DD-PBE0 on HSE06 geometries run on monoclinic HfO2 (P21/c), F on O's site next to Nb on Hf's site, charge 0, spin 1, on the O site with 3 Hf at a mean 2.08 Å, about C1 symmetry, nucleus: Hf with 7 O at 2.02 to 2.26 Å, 3.92 Å from the atom with the most spin (remark: hardly checked against measurements for such a metal; the isotropic part lacks core polarization) finished: isotropic ¹⁷⁷Hf hyperfine coupling a = 3.71 MHz, axial ¹⁷⁷Hf hyperfine coupling b (A∥ = a + 2b) = -0.23 MHz
DD-PBE0 on HSE06 geometries run on HfZrO4 (Pc), Sc on Hf's site next to Y on Hf's site, polar orthorhombic phase, Hf and Zr in alternate (001) planes, charge -1, spin 1/2, about C1 symmetry, nucleus: Hf with 7 O at 2.08 to 2.23 Å, 3.58 Å from the atom with the most spin (remark: this charge is never the stable one; the isotropic part lacks core polarization) finished: isotropic ¹⁷⁷Hf hyperfine coupling a = -12.6 MHz, axial ¹⁷⁷Hf hyperfine coupling b (A∥ = a + 2b) = -0.27 MHz
PBEsol on HSE06 geometries run on baddeleyite (zirconium oxide), C dopant on an O site complexed with a Hf dopant on a Zr site, charge -1, spin 1/2, on the O site with 4 Zr at a mean 2.21 Å, about C1 symmetry, nucleus: Hf with 6 O at 2.08 to 2.25 Å and 1 C at 2.23 Å, part of the defect, 2.23 Å from the atom with the most spin (remark: this charge is never the stable one; the isotropic part lacks core polarization) finished: isotropic ¹⁷⁷Hf hyperfine coupling a = -14.8 MHz, axial ¹⁷⁷Hf hyperfine coupling b (A∥ = a + 2b) = -0.40 MHz
DD-PBE0 on HSE06 geometries run on hafnon (hafnium(IV) silicate), Mn dopant on a Hf site, charge +2, spin 5/2, about Cs symmetry, nucleus: Hf with 8 O at 2.07 to 2.34 Å, 3.37 Å from the atom with the most spin (remark: hardly checked against measurements for such a metal; the isotropic part lacks core polarization) finished: isotropic ¹⁷⁷Hf hyperfine coupling a = 2.00 MHz, axial ¹⁷⁷Hf hyperfine coupling b (A∥ = a + 2b) = 0.22 MHz
HSE run on indium gallium zinc oxide (InGaZnO₄) (P2/m), Hf dopant on an In site complexed with antisite Zn on the Ga sublattice, Ga and Zn ordered in rows, charge +1, spin 1/2, on the In site with 6 O at a mean 2.19 Å, about Cs symmetry, nucleus: Hf with 7 O at 2.08 to 2.33 Å, part of the defect, 6.18 Å from the atom with the most spin (remark: the isotropic part lacks core polarization) finished: isotropic ¹⁷⁷Hf hyperfine coupling a = -0.16 MHz, axial ¹⁷⁷Hf hyperfine coupling b (A∥ = a + 2b) = 0.02 MHz